Crystal, Space group, Case, Theory, Remark, Result, measured
titanium dioxide (101̄1), P6₂22, 3.9 Å film, LAK, doubtful: it includes the strain energy of another functional's geometry, γ_surf 0.62 J/m^2, "TiO2 (rutile, P42/mnm): mean surface energy = 2.2 J/m² (surface enthalpy)"
HfPt₂Se₅Te, Cm, -, DFT (PBEsol), -, volume per atom 23.2 Å³ per atom, -
NbS₃SeSn, Pm, "2D slab, 1 layer", rVV10, doubtful: it includes the strain energy of another functional's geometry, cleaving energy 0.37 J/m^2, -
Hf3C2N, C2/m, "Nb substituting for Hf (site 1 of 2), 1 in 15", DFT (PBEsol), -, density of electronic states g(E) within roughly 0.4 eV on either side of the Fermi level 0.211 states/eV per atom, -
ordered Ta₀.₅Nb₀.₅P, Imm2, -, DFT (PBE), -, unit-cell edge length a 3.333 angstrom; lattice parameter b 3.347 angstrom; cell length c 11.44 angstrom; crystallographic density Dx 8.741 g/cm3; mean nearest-neighbour distance 2.538 angstrom; minimum atomic pair distance r_min 2.538 angstrom, -
GeNbSiTi, Cm, "Ta-for-Ti substitution, 1 in 8", MACE-MPA-0 (machine-learned potential), -, ΔE_sub 0.62 eV, -
Ge7Si3, Imm2, -, GFN1-xTB (tight binding), -, volume per atom 23.6 Å³ per atom, -
cubic potassium hexafluorosilicate, Fm3̄m, "neutral K monovacancy, 36-atom cell", DFT-LDA, -, net spin magnetic moment per cell 1 μ_B; maximum spin magnetic moment on a single atom 0.045 μ_B, -
ScZrTiTaO8, I-4, -, SevenNet-l3i5+D3(BJ) (machine-learned potential), -, volume per atom 10.6 Å³ per atom, -
FeH₈Mg₂Sr (101̄0), P3̄m1, 11.7 Å film, DFT (PBE), doubtful, calculated lowest direct bandgap 1.784 eV, -
B2 CoGa, Pm-3m, "(110) surface, 6.1 Å film", DFT (PBE), -, mean nearest-neighbour distance 2.466 angstrom; film thickness measured between the outermost atomic centers 4.395 angstrom; minimum atomic pair distance r_min 2.420 angstrom, -
silicon-I, -, "neutral Si self-interstitial, 54-atom cell", DFT (PBE), -, largest displacement magnitude among host-lattice atoms 0.088 angstrom, -